Simulation summary

compound & space group & theory & result \\
\hline
Pd4Pt2Ga & P1 & DFT (r2SCAN) & d_NN(Pd–Ga) 2.59 angstrom; d_NN(Pt–Ga) 2.64 angstrom; d_NN(Pd–Pt) 2.69 angstrom; closest Pd–Pd contact distance 2.70 angstrom; closest Pt–Pt contact distance 2.73 angstrom \\
triclinic Be2HgRb2Br6 & P-1 & r2SCAN+rVV10 & ΔE(VB1–VB2) 0.66 eV \\
RbCeZnSe3 & Cmcm & r2SCAN+rVV10 & absolute value of eQV_zz/h at the zinc nucleus 12.8 MHz; maximum zinc nuclear quadrupole resonance (NQR) frequency 3.82 MHz \\
monoclinic Ti3Te3S & P2_1/m & DFT (r2SCAN) & Fermi-level DOS projected onto Ti 3d orbitals (per eV per Ti atom) 0.81; Fermi-level DOS projected onto Te 5s orbitals (per eV per Te atom) 0.007; Fermi-level DOS projected onto Te 5p orbitals (per eV per Te atom) 0.16; Fermi-level DOS projected onto S 3p orbitals (per eV per S atom) 0.032 \\
trigonal PbBAsO5 & P3_1 & hybrid DFT (HSE06) & calculated direct band gap 5.48 eV; bandgap calculated with spin–orbit coupling (SOC) 4.92 eV; calculated SOC-corrected minimum direct gap 5.12 eV \\
ScMgNiRh & F-43m & DFT (r2SCAN) & cell volume per atom 15.2 Å^3/atom \\
rhombohedral RuU3Cs2O12 & R-3m & DFT (r2SCAN) & conduction-band effective mass parallel to the ab plane 6.1 m_e; electron effective mass along c 1.8 m_e \\
triclinic Nd2CoS2O14Te2 & P-1 & r2SCAN+U & Te 5p orbital occupancy per atom 1.9; occupied Te 5p band centre relative to the VBM -4.41 eV; S 3p orbital occupancy per atom 1.2; occupied S 3p band centre relative to the VBM -7.09 eV; O 2p orbital occupancy per atom 4.9; occupied O 2p band centre relative to the VBM -3.35 eV \\
monoclinic ScAuS2 & P2/c & DFT (r2SCAN) & ΔE(VB1–VB2) 0.03 eV \\
triclinic C24H30Cl4N4O2 & P-1 & r2SCAN+rVV10 & average C Bader charge 0.12 e; average H Bader charge 0.26 e; average O Bader charge -1.26 e; average N Bader charge -1.27 e; average Cl Bader charge -0.76 e \\
tetragonal InZn3Sr2Ge4 & P-4m2 & DFT (r2SCAN) & shear modulus G 27.6 GPa; E 71.9 GPa; transverse contraction ratio 0.30; crystal density 5.98 g cm⁻³; bulk modulus 60.4 GPa; A_U 1.8 \\
RbNaRuO4 & P21/m & hybrid DFT (HSE06) & calculated band gap 2.64 eV \\